Computed values

## amorphous form of In2O3, In atom (bonded to 6 O; 2.62 Å from the defect) at interstitial H (charge -1; as a hydroxyl; nearest metals In at 2.5 Å, In at 2.6 Å, In at 2.8 Å, In at 2.9 Å and In at 3.0 Å)
LAK on r2SCAN geometries results
remark: such values missed their lab check, which had only other elements; a learned potential made the glass; it may ionize in a larger cell; metals trap two of the electrons, and in HSE06 such forms are almost never as stable as charge +1; includes a lasting rearrangement of the glass
quadrupole coupling C_Q of ¹¹⁵In: 144 MHz

## hydroxylated α-cristobalite SiO2(101) (single silanols, 4.9 OH/nm²), band of the bend of OH bonded to Si and Sn (one mode per cell) at the reacting site after the step Sn-O-H* + HfCl4 → Sn-O-HfCl3* + HCl (earlier: SnCl4 binds at O-H and loses Cl as HCl, then H2O replaces the grafted group's Cl with OH, releasing HCl (three times)), 1.6 nm² per periodic cell
rev-vdW-DF2 results
remark: such values missed their lab check in r2SCAN+rVV10; the product may have lower forms
harmonic wavenumber: 1115 cm-1

## non-crystalline In–Ga–Zn oxide with [In]:[Ga]:[Zn] = 3:2:1, In atom (bonded to 6 O; 3.81 Å from the defect) at an O vacancy holding two H (charge 0; as two H on metals; the missing O was bonded to 2 In, 1 Ga and 1 Zn; nearest metals Zn at 1.7 Å, Ga at 2.0 Å, In at 2.8 Å, In at 2.8 Å and In at 3.2 Å)
LAK on r2SCAN geometries results
remark: such values missed their lab check, which had only other elements; a learned potential made the glass; includes a lasting rearrangement of the glass
quadrupole coupling C_Q of ¹¹⁵In: 252 MHz

## the reaction Ni(acac)2* → Ni(CH3C(O)CHC(CH2)O)(acac)* + H* on Ni/Si-terminated NiSi(111) precovered with 2.6 N(CH3)2 per nm², 1.54 nm² cell, acac: acetylacetonate
harmonic transition-state theory on rev-vdW-DF2 results
remark: this method missed its lab check on clean surfaces' barriers; a lower path, on which other bonds change too, may exist; only an estimate, as no saddle converged; may be too fast, as any rise to the separated fragments isn't counted
log10 of the reaction probability per collision from the gas (300 °C, if the layer doesn't block it): -11.4

## the reaction WCl5* → WCl4* + Cl* on Si-terminated tetragonal WSi2(112) precovered with 18.5 W per nm², 1.24 nm² cell
optB88-vdW//rev-vdW-DF2 results
remark: the same calculation in rev-vdW-DF2 missed its lab check on clean surfaces' barriers; the layer is metastable; the saddle is mainly another motion than the bond's breaking; further bonds break past the saddle
energy of the transition state relative to the gas-phase reactant: -7.82 eV
energy of the transition state less that on the clean surface, both relative to the gas: -5.02 eV

## 3C-silicon carbide (space group F-43m), hydrogen–boron defect pair (H_i–B_Si), 3C polytype, charge 0, C3v symmetry, local vibrational mode: the 2nd highest of 2, in a phonon gap
r²SCAN results
remark: its lab check passed, but had no case like this
harmonic wavenumber: 665 cm-1
harmonic wavenumber (¹⁰B in place of ¹¹B at the defect's B): 669 cm-1

## CoCp2 adsorbed on Si(111), with one CH3 on each top Si atom, non-dissociative adsorption, θ = 0.87 nm⁻²
r2SCAN+rVV10 results
remark: not checked against measurements
adsorption energy (negative if bound): -0.37 eV

## wurtzite-type GaN with lithium substituted on 12.5% and hafnium on 25% of the cation sites, zero stress, single Ga30Hf12Li6N48 SQS, lowest-energy unconstrained switching path found, 48 f.u. reversed
GGA-PBEsol results
remark: not checked against measurements
switching barrier: 64.0 meV per formula unit

## amorphous In-Ga oxide (In:Ga = 1:5), O atom (bonded to 3 Ga; 2.92 Å from the defect) at interstitial H (charge -1; as H on metal; nearest metals Ga at 1.5 Å, Ga at 2.7 Å, Ga at 2.9 Å, In at 3.2 Å and Ga at 3.3 Å)
HSE06 on r2SCAN geometries results
remark: such values missed their lab check; a learned potential made the glass; usually not the lowest form at this charge; includes a lasting rearrangement of the glass
quadrupole coupling C_Q of ¹⁷O: 7.13 MHz

## clean copper (110) surface, ordered monolayer of the phosphonic acid C12H27O3P (R-PO(OH)2 → RPO3H* + ½ H2, R = dodecyl), packing density 3.19 molecules/nm², 2 per supercell
r2SCAN+rVV10 on rev-vdW-DF2 geometries results
remark: not checked against measurements; a thicker slab binds a little more weakly
reaction energy per molecule (from the uncoated surface and the gas, negative if favourable): -3.08 eV

## a-Si:H with 10 at.% H (H12Si108 model), reaction Si-H + HCl → Si-Cl + H2 of one molecule with one Si-H bond, single bond picked as typical, 1.49 Å, attacked Si with H/Si neighbour counts 2/2, leaving H with 1 Si neighbours
r2SCAN+rVV10 results
remark: this method missed its lab check on reaction energies; a learned potential made the glass; some cells of the glass have a lower form
free energy of reaction (each gas at 1 bar, with the by-product removed to the gas, 25 °C): -0.14 eV
free energy of reaction (each gas at 1 bar, with the by-product removed to the gas, 400 °C): -0.03 eV
free energy of reaction (each gas at 1 bar, with the by-product removed to the gas, 900 °C): 0.09 eV

## alpha-quartz germanium oxide, fluorine–fluorine defect pair (F_O–F_O), charge +1, spin 1/2, about C1 symmetry, nucleus: Ge with 4 O at 1.73 to 1.74 Å, 3.39 Å from the atom with the most spin
PBEsol on HSE06 geometries results
remark: this charge is never the stable one; the sign means little, as η is near 1
quadrupole coupling eQVzz/h of ⁷³Ge: 15.1 MHz

## reaction Rh(C2H4)(Cp)* → Rh(C2H4)* + (Cp)* on Rh(211)
harmonic transition-state theory on RPBE//rev-vdW-DF2 results
remark: an adsorbate's ring lies on the surface, and has nearly left its metal; no saddle, as the path falls straight to the products
log10 of the forward rate constant in s⁻¹ (200 °C): 12.1
log10 of the forward rate constant in s⁻¹ (300 °C): 12.3
log10 of the forward rate constant in s⁻¹ (400 °C): 12.3

## non-polar orthorhombic (Pbcn) HfO2 with La on 6.25% of the cation sites and V on 6.25% of the cation sites, stress-free, one quasi-random Hf28La2V2O64 cell
GGA-PBEsol results
remark: not checked against measurements
shortest edge of the pseudocubic cell: 4.949 Å
middle edge of the pseudocubic cell: 5.180 Å
longest edge of the pseudocubic cell: 5.680 Å

## non-crystalline In–Ga–Zn oxide with [In]:[Ga]:[Zn] = 2:1:2, O atom (neighbours Ga at 1.82 Å (which has 4 O), Zn at 2.00 Å (4 O), In at 2.16 Å (5 O), In at 2.40 Å (6 O)), quenched structure 7, no defects, broadening of 1 eV, energy axis shifted so the ZnO peak matches experiment
r2SCAN with a full core hole results
remark: not checked against measurements; a learned potential made the glass
peak cross-section of the O K-edge absorption (1st of 3 peaks): 0.89 Mb
peak cross-section of the O K-edge absorption (2nd of 3 peaks): 0.83 Mb
peak cross-section of the O K-edge absorption (3rd of 3 peaks): 0.84 Mb

## wurtzite zinc(II) oxide, lead-for-zinc substitution (Pb_Zn), charge +1, spin 1/2, about C3v symmetry, nucleus: Zn with 4 O at 1.94 to 2.00 Å, 3.34 Å from the atom with the most spin, mean of 6 alike
HSE results
remark: the isotropic part lacks core polarization
principal ⁶⁷Zn hyperfine value (smallest in size): -1.00 MHz
principal ⁶⁷Zn hyperfine value (middle in size): -1.66 MHz
principal ⁶⁷Zn hyperfine value (largest in size): -1.72 MHz

## aqueous hydrolysis, with H3PO4 assisting, of the Si-O bond joining Si(CH3)3 and OSi(OH)3 in a silylated-oxide or low-k-film cluster model, 1 M etchant, +3 explicit H2O, direct reaction, no adduct formed
ωB97M-V/C-PCM//B3LYP-D4 results
remark: this method missed its lab check
Gibbs energy of the reactant complex relative to the separated reactants (25 °C): 24.2 kJ/mol

## reaction Al(N(CH3)2)3* → Al(N(CH3)2)2* + N(CH3)2* on Al/Ni-terminated NiAl(110) precovered with 2.4 acac per nm², 1.64 nm² cell, acac: acetylacetonate
harmonic transition-state theory on r2SCAN+rVV10//rev-vdW-DF2 results
remark: the same calculation in rev-vdW-DF2 missed its lab check on clean surfaces' barriers; may be too fast, as any rise to the separated fragments isn't counted
log10 of the forward rate constant in s⁻¹ (200 °C): 4.2
log10 of the forward rate constant in s⁻¹ (300 °C): 5.7
log10 of the forward rate constant in s⁻¹ (400 °C): 6.8
log10 of the reaction probability per collision from the gas (300 °C, if the layer doesn't block it): -7.5

## polar o-HfO2 with 6.25% of the cations replaced by Gd and 1.56% of the O sites left vacant as compensation, film constrained in plane to the (111) net of the polar phase, biaxially strained by +2%, own lowest-energy orientation, alloy modeled by one Hf30Gd2O63 SQS
r²SCAN results
remark: not checked against measurements
shortest edge of the pseudocubic cell: 5.095 Å
middle edge of the pseudocubic cell: 5.123 Å
longest edge of the pseudocubic cell: 5.312 Å

## one adsorbed Al atom at an A-type step (square microfacet) of Al(111) with an alternating Al–Sb step edge
transition-state theory on RPBE with r2SCAN+rVV10's prefactor results
remark: the same calculation in r2SCAN+rVV10 missed its lab check on barriers; the adatom is metastable, as it's lower once it enters or rearranges the surface; the added element's arrangement is assumed; only a scale, as the barrier is under 3 kT
rate per path of hopping on the terrace (25 °C): 4.1e+11 s⁻¹
rate per path of hopping on the terrace (100 °C): 6.4e+11 s⁻¹
rate per path of hopping on the terrace (250 °C): 1e+12 s⁻¹
rate per path of hopping on the terrace (400 °C): 1.4e+12 s⁻¹

## [Au(C3H2O4)2]⁻ dissolved in water, square planar, singlet, ligand bound by 4 carboxyl O; ligand, in any protonation state: malonate
ωB97M-V/SMD//B3LYP-D4 with no outer waters results
HOMO energy: -10.428 eV
LUMO energy (may be a diffuse state): -1.262 eV
continuum solvation energy: -230.6 kJ/mol
dipole moment (about the center of mass): 4.69 D

## hydrogen interstitial defect in amorphous In-Ga-Zn oxide of metal composition In:Ga:Zn = 1:3:6, 154-atom supercell, sample 7
HISS + transition-state theory with r2SCAN prefactors results
remark: a learned potential made the glass; the activation energy is too high, to judge by measurements
log10 of the defect's diffusivity in cm²/s (charge +1, at 100 °C): -16.9
log10 of the defect's diffusivity in cm²/s (charge +1, at 200 °C): -13.6
log10 of the defect's diffusivity in cm²/s (charge +1, at 300 °C): -11.4
log10 of the defect's diffusivity in cm²/s (charge +1, at 400 °C): -9.9

## (2×1)-reconstructed Si0.5Ge0.5(100) surface with each dimer atom terminated by one chlorine atom, etch step (*Si)SiCl3 → *SiCl + SiCl2(g) (SiCl2 leaving; once the site has reacted with 2 Cl2), at the Si whose 2.06 Å and 2.46 Å bonds rupture, initially bound to Cl at 2.05, 2.05 and 2.06 Å and to Si at 2.46 Å, lateral cell area 1.22 nm²
HSE06-D3(BJ)//r2SCAN+rVV10 results
remark: r2SCAN+rVV10 missed its lab check on barriers; includes the strain of a crowded layer; may include the relief of strain in an etched pit; one random arrangement of the alloy
reverse barrier (from the adsorbed products): 0.12 eV

## F-covered Pd(111) at a coverage of 1.3 F atoms/nm², starting from the clean surface, removal of one surface atom as Pd(g), 0.79 nm² slab cell
rev-vdW-DF2//r2SCAN+rVV10 results
remark: not checked against measurements; an upper bound; its electronic state is in doubt; r2SCAN+rVV10's magnetism here may be an artefact
removal energy (at the easiest site found, with any ligands taken from the surface): 4.68 eV